DFT-HSE06 run on Ir7Sn (Fm-3m, no. 225) (remark: doubtful) finished: average DOS within approximately ±0.2 eV of the Fermi level = 0.434 states/eV per atom
DFT-HSE06 run on HfTa3C3Si (R3m, no. 160) finished: average DOS within approximately ±0.2 eV of the Fermi level = 0.402 states/eV per atom
WC run on ScP (P-6m2), +1.5% uniaxial strain along [11-20] finished: average DOS within approximately ±0.2 eV of the Fermi level = 0.166 states/eV per atom, average Fermi velocity = 3.989 10⁵ m/s
DFT-PBEsol run on CaRu2S5O (Cm, no. 8), +2% axial strain along [100] at fixed cross-section finished: average DOS within approximately ±0.2 eV of the Fermi level = 0.386 states/eV per atom, total energy per atom referenced to zero strain = 2.735 meV per atom, uniaxial stress (+ tensile, − compressive) = 2.828 GPa
DFT (LDA) run on Y2GaAl4Si (Amm2, no. 38) finished: average DOS within approximately ±0.2 eV of the Fermi level = 0.252 states/eV per atom
DFT-r2SCAN run on SrPdCu4 (P-6m2, no. 187), (0001)-plane biaxial strain: -0.75% (remark: doubtful: the k-mesh, or the interpolation on it, may be too coarse) finished: average DOS within approximately ±0.2 eV of the Fermi level = 0.277 states/eV per atom
DFT-PBEsol run on CaCoNiSi2 (P4_2/mmc, no. 131) finished: average DOS within approximately ±0.2 eV of the Fermi level = 0.701 states/eV per atom, G_VRH = 65.60 GPa, modulus of elasticity (Hill average) = 166.3 GPa, elastic stiffness coefficient c11 = 204.8 GPa, elastic stiffness coefficient c12 = 59.62 GPa, elastic stiffness coefficient c13 = 87.00 GPa
DFT-PBEsol run on VFe8 (I4/mmm, no. 139), (001)-plane biaxial strain: -0.75% (remark: doubtful) finished: average DOS within approximately ±0.2 eV of the Fermi level = 0.705 states/eV per atom, degree of spin polarisation around E_F = 19.82 %, maximum spin magnetic moment on a single atom = 2.158 μ_B, total energy per atom referenced to zero strain = 1.204 meV per atom, mean biaxial stress (tension positive) = -2.270 GPa
WC run on PtRh3Al4 (Im-3m), on the lattice of PtNi3Al4 finished: average DOS within approximately ±0.2 eV of the Fermi level = 0.495 states/eV per atom
DFT-HSE06 run on YPd2Zn (R-3m, no. 166) finished: average DOS within approximately ±0.2 eV of the Fermi level = 0.388 states/eV per atom, average Fermi velocity = 7.447 10⁵ m/s
DFT-PBEsol run on Ba2AgTl4Al3 (P-4m2, no. 115) finished: average DOS within approximately ±0.2 eV of the Fermi level = 0.401 states/eV per atom
rSCAN run on Ti3VN4 (Cmmm), -2.25% biaxial strain in the (001) plane, other dimensions held finished: average DOS within approximately ±0.2 eV of the Fermi level = 0.443 states/eV per atom